{"compound": "O vacancy in the vicinity of the a-SiO₂/a-ZrO₂ interface", "system": "5.7 Å into the amorphous ZrO2 from interface 2, at a site bonded to 3 Zr", "method": "hybrid DFT (HSE06)", "remark": "one site in one model", "net spin moment (charge state -2) [μB]": 2, "shortest distance across the vacancy, Zr-Zr (charge state -2) [Å]": 3.05, "largest Hirshfeld spin of one atom, on Zr (charge state -2) [μB]": 0.57}
{"compound": "regular Si-Si bond with added OH near the interface of nitrided SiO2 on Si(001)", "system": "1.2 Å into the Si from interface 1", "method": "hybrid DFT (HSE06)", "remark": "one site in one model", "net spin moment (charge state -1) [μB]": 0.00}
{"compound": "one C atom on free-standing graphene with a four-atom hole (one C and its three neighbours)", "system": "where it lands", "method": "rev-vdW-DF2 on r2SCAN+rVV10 geometries", "remark": "bonds of the sheet break open", "net spin moment [μB]": 1}
{"compound": "oxygen-vacancy–chlorine complex near the interface of o-Hf₀.₅Zr₀.₅O₂(100) grown on a-Al₂O₃", "system": "0.7 Å into the amorphous Al2O3 from interface 1", "method": "hybrid DFT (HSE06)", "remark": "one site in one model", "net spin moment (charge state +1) [μB]": 0.00, "length of the Cl atom's shortest bond, to Al (charge state +1) [Å]": 2.213, "intrinsic atomic orbital (IAO) charge of the Cl atom (charge state +1) [e]": -0.10}